Simulation summary

| Compound | Space group | Theory | Result |
|---|---|---|---|
| MnNi₃Na₆Sb₂O₁₂ | P2, No. 3 | r2SCAN+U | Vzz at the Mn nucleus 2.94 ×10²¹ V/m²; EFG asymmetry parameter η at the Mn site 0.03; absolute value of the nuclear quadrupole coupling constant of manganese 23.5 MHz; position of the highest-frequency peak in the manganese NQR spectrum 7.04 MHz |
| KRbGeS₃ | C2/m, No. 12 | r2SCAN+rVV10 | Vzz at the Rb nucleus 3.06 ×10²¹ V/m²; EFG asymmetry parameter η at the Rb site 0.06; absolute value of the nuclear quadrupole coupling constant of rubidium 9.88 MHz; position of the highest-frequency peak in the rubidium NQR spectrum 4.94 MHz; Vzz at the K nucleus -0.89 ×10²¹ V/m²; EFG asymmetry parameter η at the K site 0.95 |
| Ca₃Sr | P4/mmm, No. 123 | r2SCAN | Vzz at the Sr nucleus -1.20 ×10²¹ V/m²; EFG asymmetry parameter η at the Sr site 0.00; absolute value of the nuclear quadrupole coupling constant of strontium 8.84 MHz; position of the highest-frequency peak in the strontium NQR spectrum 1.47 MHz |
| NaCmTe2 | R-3m | r2SCAN+rVV10 | Vzz at the Na nucleus -0.035 ×10²¹ V/m²; EFG asymmetry parameter η at the Na site 0.00; absolute value of the nuclear quadrupole coupling constant of sodium 0.088 MHz; position of the highest-frequency peak in the sodium NQR spectrum 0.044 MHz; Vzz at the Te nucleus -0.27 ×10²¹ V/m²; EFG asymmetry parameter η at the Te site 0.17 |